monoclinic CsAlTe2 [C2/c, #15] was studied in GAM, where its hole effective mass (harmonic mean over directions) equals 0.962 mₑ.